DFT results

triclinic NaAgZr2F11 (P-1)
functional: DFT (r2SCAN)
dNN(Zr–F): 1.95 Å
dNN(Ag–F): 2.06 Å
dNN(Na–F): 2.24 Å

monoclinic AsSeI (P21/c), p-type carriers
functional: r2SCAN + SOC
thermopower at 900 K for a doping level of 1e+18 cm⁻³: 751 uV/K
thermopower at 900 K for a doping level of 1e+19 cm⁻³: 554 uV/K
thermopower at 900 K for a doping level of 1e+20 cm⁻³: 356 uV/K
thermopower at 900 K for a doping level of 1e+21 cm⁻³: 160 uV/K

orthorhombic zinc gallate (Imma), for T = 300 K
functional: DFT (r2SCAN)
median phonon MFP for thermal transport: 190 nm
median speed of heat-carrying phonons: 4.0 km s⁻¹
κ-weighted median phonon relaxation time: 39 ps

Hg2Ni2OF6 (Fd-3m)
functional: r2SCAN+U
ΔHf: -1.84 eV/atom

triclinic AgCu3In4Te8 (P1)
functional: HSE06 + SOC
S (undoped, 600 K): -412 uV/K
S (undoped, 900 K): -266 uV/K

monoclinic In2Se5 (Cc), p-type carriers
functional: HSE06 + SOC
thermopower at 600 K for a doping level of 1e+18 cm⁻³: 687 uV/K
thermopower at 600 K for a doping level of 1e+19 cm⁻³: 489 uV/K
thermopower at 600 K for a doping level of 1e+20 cm⁻³: 293 uV/K
thermopower at 600 K for a doping level of 1e+21 cm⁻³: 109 uV/K

triclinic NiAlW2O8 (P1)
functional: r2SCAN+U and HSE06
frequency of the strongest IR mode: 690 cm-1
IR intensity of the most intense mode: 1202 km/mol
total IR intensity: 13389 km/mol
highest longitudinal-optic (LO) polar mode frequency: 890 cm-1

monoclinic Sr4BiO7 (P21)
functional: DFT (r2SCAN)
remark: without LO-TO splitting
highest optical phonon frequency at Γ: 617 cm-1

BeCdGe2P4 (I-4)
functional: DFT (r2SCAN)
remark: signs depend on the cell's orientation
nonlinear optical coefficient d14: -69.8 pm/V
nonlinear optical coefficient d31: -13.6 pm/V

Ta2O5 (Pbam), electrons
functional: r2SCAN + SOC
maximum S²σ/τ at 300 K: 8.4 ×10¹⁰ W/(m K² s)
maximum S²σ/τ at 600 K: 24 ×10¹⁰ W/(m K² s)
maximum S²σ/τ at 900 K: 39 ×10¹⁰ W/(m K² s)

orthorhombic calcium iridate (Cmcm)
functional: DFT (r2SCAN)
dNN(Ir–O): 1.98 Å
dNN(Ca–O): 2.32 Å

tetragonal Y2CuAuAl6 (P4mm)
functional: PBEsol + SOC
EPC constant λ: 0.25
share of the total EPC constant due to the three lowest-frequency phonon branches: 26 %
superconducting critical temperature Tc: 0.00 K
superconducting Tc from anisotropic theory: 0.00 K
phonon-enhanced Sommerfeld coefficient: 7.6 mJ/(K² mol of formula units)
sum of the spin-up and spin-down DOS at the Fermi energy: 0.26 per eV per atom